Simulation summary

According to r²SCAN, Sr2Cu2NpS5 (C2/m) has a mean electron mass of 8.00 m_e.
At the r²SCAN level, TiPt12Ga3 (P4/mmm, #123) shows an absorption of a small sphere in water (400 to 700 nm) of 8.5 μm²/μm³ and an absorption of a small sphere in water (700 to 1350 nm) of 2.8 μm²/μm³.
At the HSE level, Ce2N2H (P-3m1, #164) shows a calculated gap of one spin of 2.89 eV.
At the r²SCAN level, SrMgAu2Ge (Imm2, #44) shows an electrons per atom (filled shells, Au 5d) of 9.8, a band centre from the Fermi level (filled shells, Au 5d) of -4.79 eV, an electrons per atom (filled shells, Ge 4s) of 1.7, a band centre from the Fermi level (filled shells, Ge 4s) of -8.53 eV, an electrons per atom (filled shells, Ge 4p) of 3.7 and a band centre from the Fermi level (filled shells, Ge 4p) of -2.62 eV.